Simulation summary

Q: What does DFT-r2SCAN give for Cu3La8O16 in P1?
A: The atomic volume is 14 Å³/atom.

Q: What does r²SCAN+U give for Mn2BaO4 in P2_1/m (at 600 K)?
A: The median group velocity vg of the heat carriers in the direction of maximum thermal conductivity is 3.1 km s⁻¹ and the median phonon lifetime (heat-carrying modes, κ_max direction) is 0.79 ps.

Task: estimate the DFT-r2SCAN result for Ca2Ba3Si2N6 in C2/c (at 300 K).
Answer: lattice thermal conductivity (kL) 2.6 W m⁻¹ K⁻¹, κL (isotopically pure) 2.6 W m⁻¹ K⁻¹, phonon thermal conductivity for a grain size of 100 nm 1.9 W m⁻¹ K⁻¹, lattice contribution to the thermal diffusivity 1.4 mm²/s, constant-volume volumetric heat capacity ρc_v 1.85 MJ/(m³ K) and heat-capacity-weighted anharmonic phonon linewidth as a percentage of frequency 1.7

Q: What does r²SCAN+rVV10 give for TiIn3Y3S8 in R-3m?
A: The rms vibrational amplitude of yttrium in the c direction at 298 K is 0.120 angstrom, the u_rms,⊥c(Y, 298 K) is 0.084 angstrom, the rms vibrational amplitude of indium in the c direction at 298 K is 0.208 angstrom, the u_rms,⊥c(In, 298 K) is 0.160 angstrom, the rms vibrational amplitude of titanium in the c direction at 298 K is 0.107 angstrom and the u_rms,⊥c(Ti, 298 K) is 0.093 angstrom.

Task: estimate the DFT-r2SCAN result for CuK6Si2O8 in P-1 (at 300 K).
Answer: lattice thermal conductivity (kL) 1.3 W m⁻¹ K⁻¹, κL (isotopically pure) 1.3 W m⁻¹ K⁻¹, phonon thermal conductivity for a grain size of 100 nm 1.2 W m⁻¹ K⁻¹, lattice contribution to the thermal diffusivity 0.69 mm²/s, constant-volume volumetric heat capacity ρc_v 1.93 MJ/(m³ K) and heat-capacity-weighted anharmonic phonon linewidth as a percentage of frequency 3.8

Task: estimate the r²SCAN and r²SCAN+rVV10 result for ZnSr2P2 in Ibam.
Answer: ion-clamped dielectric constant 7.94, ε_ionic 9.51, refraction index 2.82, refractive index anisotropy (Δn) 0.223, optical reflectivity at photon energies below Eg 0.227 and electronic contribution to the polarizability 20.6 Å³ per formula unit

Task: estimate the DFT-r2SCAN result for ScHo3O6 in R-3 (at 600 K).
Answer: phonon frequency at 50% of cumulative κ_lat (grain size 100 nm) 65 cm⁻¹ and phonon frequency at 90% of cumulative κ_lat (grain size 100 nm) 139 cm⁻¹

Q: What does r²SCAN + SOC give for holes in Ca2Mg5Si8O22F2 in C2/m?
A: The Seebeck coefficient at 300 K and a carrier concentration of 1e+18 cm⁻³ is 689 μV K⁻¹, the Seebeck coefficient at 300 K and a carrier concentration of 1e+19 cm⁻³ is 491 μV K⁻¹, the Seebeck coefficient at 300 K and a carrier concentration of 1e+20 cm⁻³ is 292 μV K⁻¹ and the Seebeck coefficient at 300 K and a carrier concentration of 1e+21 cm⁻³ is 94 μV K⁻¹.

Q: What does DFT-r2SCAN give for EuB4O7 (europium(II) tetraborate) in Pmn2_1 (at 600 K)?
A: The κL,a is 5.7 W m⁻¹ K⁻¹, the κL,b is 7.4 W m⁻¹ K⁻¹ and the κ_lat (c axis) is 7.2 W m⁻¹ K⁻¹.

Task: estimate the DFT-r2SCAN result for Sc2ZnO4 in Fd-3m (at 600 K).
Answer: frequency at which the normalised accumulated lattice thermal conductivity reaches 50% 68 cm⁻¹ and frequency at which the normalised accumulated lattice thermal conductivity reaches 90% 217 cm⁻¹

Task: estimate the HSE06 + SOC result for holes in SnMg2S4 in Pnma.
Answer: maximum PF/τ at 300 K 13 ×10¹⁰ W/(m K² s), maximum PF/τ at 600 K 30 ×10¹⁰ W/(m K² s) and maximum PF/τ at 900 K 40 ×10¹⁰ W/(m K² s)

Q: What does DFT-r2SCAN give for Dy3TaO7 in C2221?
A: The rms displacement of Dy along the a axis at 298 K is 0.072 angstrom, the rms displacement u_rms of Dy along [010] at T = 298 K is 0.069 angstrom, the rms vibrational amplitude of dysprosium in the c direction at 298 K is 0.065 angstrom, the rms displacement of Ta along the a axis at 298 K is 0.064 angstrom, the rms displacement u_rms of Ta along [010] at T = 298 K is 0.054 angstrom and the rms vibrational amplitude of tantalum in the c direction at 298 K is 0.055 angstrom.

Q: What does DFT-r2SCAN give for MgCdO2 in Cm (at 300 K)?
A: The κL,a is 11 W m⁻¹ K⁻¹, the κL,b is 21 W m⁻¹ K⁻¹ and the κ_lat (c axis) is 13 W m⁻¹ K⁻¹.

Task: estimate the DFT-r2SCAN result for Al5Rh2 in P6_3/mmc.
Answer: sum of the 0 K compliance matrix elements S11 and S12 3.45 1/TPa, S13 at 0 K -0.94 1/TPa and S33 at 0 K 4.08 1/TPa

Task: estimate the r²SCAN+rVV10 result for Cs4SiTe4 in P-43n.
Answer: ΔEf -1.0 eV atom⁻¹

Q: What does r²SCAN and r²SCAN+rVV10 give for spinel CdHo2S4?
A: The low-frequency dielectric constant is 13.